DFT results

Ag2Na2Br3Cl (space group #123) was studied in DFT-r2SCAN, where its volume equals 24.2 Å³ per atom.